Computed values

## ordered CsBr0.5Cl2.5 (space group P2_1/m)
r2SCAN+rVV10 results
ΔE_f: -1.33 eV/atom

## AlCuSi2As4 (space group Pc)
r2SCAN meta-GGA results
modulus of rigidity: 50 GPa
modulus of elasticity: 124 GPa

## Pt3ZnO7 (space group R-3), temperature: 300
Boltzmann equation in r2SCAN results
mean κ_lat at T = 300 K obtained by solving the phonon Boltzmann equation with r2SCAN force constants: 48.83 W m⁻¹ K⁻¹
lattice thermal conductivity along the least conductive direction at 300 K (r2SCAN): 7.78 W m⁻¹ K⁻¹
κ_L,max/κ_L,min (r2SCAN, 300 K): 8.9
mean fractional phonon linewidth ⟨Γ/ω⟩ at T = 300 K from r²SCAN: 0.5 %
relative coherence contribution to the lattice thermal conductivity at 300 K (BTE, r2SCAN): 1.00 %

## VPbTl2O4 (space group P2_1/m)
r2SCAN+U results
volumetric mass density: 6.97 g/cc
energy relative to competing phases: 70 meV per atom

## LiScRhH6 (space group F-43m)
r2SCAN meta-GGA results
cell volume per atom: 7.9 Å3/atom

## chalcopyrite SnCdAs2
HSE06 hybrid DFT results
cell volume per atom: 28.4 Å3/atom

## AlBa3O4 (space group I4/mcm)
r2SCAN meta-GGA results
remark: the magnetic order is undecided
magnetic moment per atom: 0.10 μB per atom

## Al2BeO4 (space group Fd-3m), temperature: 300, grain: 20
r2SCAN meta-GGA results
lattice thermal conductivity along the most conductive direction at 300 K (BTE, r2SCAN): 34.96 W m⁻¹ K⁻¹
average LTC at 300 K excluding isotope scattering, from r2SCAN Boltzmann transport calculations: 35.18 W m⁻¹ K⁻¹
r2SCAN BTE 4ph share of heat-carrying phonon scattering at T = 300 K: 4.0 %
phonon mean-free-path at a normalised accumulated thermal conductivity of 0.5 at 300 K (Peierls–Boltzmann equation, r²SCAN): 48.6 nm
a-axis lattice thermal conductivity at 300 K (r2SCAN, phonon BTE): 34.96 W m⁻¹ K⁻¹
lattice thermal conductivity along the b axis at 300 K (BTE, r2SCAN): 34.96 W m⁻¹ K⁻¹
expt.: Al2BeO4 (Pnma): thermal conductivity = 23 W/(m K) (single crystal, undoped)

## Mg6LiN4 (space group P-43m), (3 1 0)-oriented surface
DFT (PBEsol) results
γ_surf: 0.09 J m-2

## Au5CuZr3 (space group I4mm), (1 1 4)-oriented surface
r2SCAN meta-GGA results
γ_surf: 1.53 J m-2

## NbHfCN (space group P4/mmm), spin-orbit: if heavy
Eliashberg theory (on r2SCAN's linear response, with PBEsol's spin-orbit correction) results
T_c (iso. Eliashberg, r2SCAN, incl. any SOC correction): 14.8 K
anisotropic Eliashberg T_c (r2SCAN, with any spin-orbit correction): 15.2 K
dimensionless e-ph coupling constant: 1.00
ω_log: 23.2 meV
γ (r2SCAN, with SOC correction if any): 6.58 mJ/(mol K²)
intrinsic London penetration depth from r²SCAN, with any correction for spin-orbit coupling: 37 nm

## ordered In0.8Al0.2 (space group I4/m)
r2SCAN+rVV10 results
transport spin polarisation P_t (negative for minority spin): 0.00 %
Fermi velocity (RMS average): 14.91 10⁵ m/s
minimum directional plasma frequency: 9.88 eV
electron mean free path–resistivity product λρ_0: 7.7 10⁻¹⁶ Ω m²
ρλ figure of merit along the optimum axis: 7.5 10⁻¹⁶ Ω m²
ρ_0λ along the worst transport axis: 7.8 10⁻¹⁶ Ω m²

## Bi2SeS2 (space group Pnma)
r2SCAN with the gap of HSE06, with independent particles results
extinction coefficient κ of the film at a wavelength of 365 nm: 2.61
n_film(365 nm): 4.34

## Ti2Zr2LaSrBa2N8 (space group P4mm)
r2SCAN+rVV10 results
reflectance contrast between polarisations at 1550 nm: 68 points

## ordered MgIn0.25Ga0.75SbSe (space group P3m1)
r2SCAN+rVV10 results
K_0: 50 GPa

## MoRbF4 (space group P2_1/c)
r2SCAN meta-GGA results
volumetric mass density: 4.15 g/cc
energy relative to competing phases: 17 meV per atom
cohesive energy: 4.44 eV/atom